First-principles data

| crystal | symmetry | case | theory | volume per atom [A^3/atom] |
|---|---|---|---|---|
| ordered Sn0.2Si0.3Ge0.5 | Imm2, orthorhombic | (001) in-plane biaxial strain of -2% | PET-OMAD-S (machine-learned potential) | 23.4 |